Within DFT-PBE, LaH₂F (P6/mmm) (+1% uniaxial deformation along [11-20]) is found to have an energy relative to the unstrained cell of 0.510 meV/atom and a uniaxial stress, positive in tension of 0.887 GPa.
ordered Mg₀.₁Cd₀.₁Zn₀.₈O (P3m1) (uniaxially strained by +2% along [1-100], zero transverse strain) was studied in MACE-MPA-0 (machine-learned potential), where its energy relative to the unstrained cell equals 2.680 meV/atom and its uniaxial stress, positive in tension equals 3.318 GPa.
NbInBa₄O₈ (C2/m) (+1% biaxial strain parallel to (100)) was studied in DFT-r2SCAN, where its energy relative to the unstrained cell equals 1.736 meV/atom and its mean in-plane stress, positive in tension equals 1.877 GPa.
Cd₇Si (P4/mmm) (+1% uniaxial deformation along [001]) was studied in DFT-r2SCAN (remark: doubtful: the k-mesh, or the interpolation on it, may be too coarse), where its energy relative to the unstrained cell equals 0.313 meV/atom.
ordered InP₀.₂As₀.₈ (I-4) (uniaxially strained by -3% along [100], zero transverse strain) was studied in GFN1-xTB (tight binding), where its energy relative to the unstrained cell equals 5.745 meV/atom and its uniaxial stress, positive in tension equals -2.259 GPa.
Within SevenNet-0 (machine-learned potential), TiO2-II (Pbcn) (-3% uniaxial strain along [010]) is found to have an energy relative to the unstrained cell of 5.081 meV/atom and a uniaxial stress, positive in tension of -5.239 GPa.
ordered Sn₀.₅Si₀.₅O₂ (P6₃) (-1% biaxial strain parallel to (0001)) was studied in MACE-MPA-0 (machine-learned potential), where its energy relative to the unstrained cell equals 0.596 meV/atom and its mean in-plane stress, positive in tension equals -0.487 GPa.
Al5P3As2 (I-4m2) (-0.75% biaxial strain in the (110) plane) was studied in PET-OMat-S+D3(BJ) (machine-learned potential), where its energy relative to the unstrained cell equals 0.895 meV/atom and its mean in-plane stress, positive in tension equals -0.902 GPa.
Within DFT-PBEsol, Mg₂HgSeTe₂ (P3m1) (-1.2% biaxial strain parallel to (0001)) is found to have an energy relative to the unstrained cell of 2.082 meV/atom and a mean in-plane stress, positive in tension of -0.881 GPa.
HfSiO₄ (Ima2) (uniaxially strained by +1% along [100], zero transverse strain) was studied in SevenNet-0 (machine-learned potential), where its energy relative to the unstrained cell equals 0.793 meV/atom and its uniaxial stress, positive in tension equals 0.997 GPa.
Al₅Ga₂P₂As₅ (R3m) (-4.5% uniaxial deformation along [1-100]) was studied in GFN1-xTB (tight binding), where its energy relative to the unstrained cell equals 12.26 meV/atom and its uniaxial stress, positive in tension equals -3.842 GPa.
ordered Mg₀.₅Zn₀.₅O (R-3m) (uniaxially strained by +3% along [11-20], zero transverse strain) was studied in PET-OMat-S (machine-learned potential), where its energy relative to the unstrained cell equals 7.370 meV/atom and its uniaxial stress, positive in tension equals 7.783 GPa.
Within PBE+D4, Sb₂OSe₂ (P4/nmm) (uniaxially strained by -3% along [100], zero transverse strain) is found to have an energy relative to the unstrained cell of 8.820 meV/atom and a uniaxial stress, positive in tension of -4.374 GPa.
Ag6InSn (P4/mmm) (-4.5% biaxial strain in the (001) plane) was studied in MACE-MPA-0 (machine-learned potential), where its energy relative to the unstrained cell equals 18.04 meV/atom and its mean in-plane stress, positive in tension equals -3.899 GPa.
Ge₅Si (P3m1) (+1.5% biaxial strain parallel to (11-20)) was studied in GFN1-xTB (tight binding), where its energy relative to the unstrained cell equals 4.451 meV/atom and its mean in-plane stress, positive in tension equals 1.906 GPa.
eta-Sn₄Au (Ccce) (-1.2% biaxial strain parallel to (100)) was studied in PET-MAD-S 1.6 (machine-learned potential), where its energy relative to the unstrained cell equals 2.049 meV/atom and its mean in-plane stress, positive in tension equals -1.046 GPa.